1. TlAgCdS2 (No. 13): PET-MAD-S 1.6 (machine-learned potential) bulk modulus 21 GPa
2. Mo5CrN6 (No. 12): optB86b-vdW net magnetic moment μ 0.26 Bohr magnetons per atom
3. RbLaS2 (No. 166): PBEsol static k value 12.6
4. KAgHgS2 (No. 12), +3% biaxial strain in the (010) plane, other dimensions held: r²SCAN calculated minimum vertical band gap 0.625 eV
5. CO2-III (No. 64), +2.25% biaxial strain in the (010) plane: HSE06+D3 maximum first-shell bond length around carbon 1.162 Å, out-of-plane strain ε⊥ for the (010) orientation -1.626 %
6. GeSi8C (No. 160): PET-OMat-S (machine-learned potential) (remark: without LO-TO splitting) top zone-centre optical mode 730 cm⁻¹
7. TiW4Si3C8 (No. 156): PET-MAD-S 1.6 (machine-learned potential) (remark: without LO-TO splitting) top zone-centre optical mode 765 cm⁻¹
8. Hf5In2Sn (I4/mmm): MS2 (remark: doubtful: it includes the strain energy of another functional's geometry) formation energy -0.31 eV atom⁻¹
9. WMo2S6, sheet, +1.5% biaxial strain in its plane: PBEsol+DMFT largest paramagnetic-state d-shell local moment at long times 0.000 μ_B, max. d-shell μ_inst 1.723 μ_B
10. KCa2BiO5 (No. 71): AM05 calculated minimum vertical band gap 1.607 eV
11. Mn2Pd3Ni (C2/m), -2.4% uniaxial strain along [010], other dimensions held: r²SCAN mean nearest-neighbor separation 2.630 Å, shortest center-to-vertex distance in the Mn coordination polyhedron 2.626 Å, maximum first-shell bond length around manganese 2.959 Å
12. MnRuFeAl (No. 216): r²SCAN (remark: not the ground state; doubtful) atomic volume 13.2 Å^3/atom
13. Na2ZnSnSe4 (No. 121), at 1 GPa: evGW0@r²SCAN calculated minimum vertical band gap 3.277 eV
14. ScPdNS (No. 123): mBEEF atomic volume 14.2 Å^3/atom
15. LaIn2BiTe4 (No. 10): N12 formation energy -0.55 eV atom⁻¹
16. AgSnBi2Te4 (No. 10): r²SCAN-L atomic volume 31.5 Å^3/atom
17. Ca3Mg3In2Ga (P-62m): HSE06 formation energy -0.37 eV atom⁻¹
18. GaB3N4 (No. 44), at 4 GPa: r²SCAN+D3(BJ) electron effective mass 0.47 mₑ
19. Hf5Zn4Al (No. 123): WC density of electronic states g(E) within roughly 0.2 eV on either side of the Fermi level 0.462 states/eV per atom
20. Y2FeC2 (No. 12): r²SCAN density of electronic states g(E) within roughly 0.2 eV on either side of the Fermi level 0.553 states/eV per atom, spin polarization near EF -11.28 %, largest single-site spin moment (m_max) 1.412 μ_B
21. HfPt3Se6Te2 (P3m1): r²SCAN+D3(BJ) unit cell dimension a 3.808 Å, unit-cell edge length c 22.18 Å, mass density 8.898 g/cm³, mean nearest-neighbor separation 2.592 Å
22. Au2CoGeS4 (No. 31), spins alternating (001) planes: PBEsol density of electronic states g(E) within roughly 0.4 eV on either side of the Fermi level 0.509 states/eV per atom, largest single-site spin moment (m_max) 1.617 μ_B, energy difference ΔE relative to the calculation started from ferromagnetic (FM) order -31.27 meV per Co atom
23. Al6AsN5 (No. 8): HSE06@PBE calculated band gap 2.17 eV
24. Mg5Ir6Al (Immm): r²SCAN+rVV10 density of electronic states g(E) within roughly 0.4 eV on either side of the Fermi level 0.640 states/eV per atom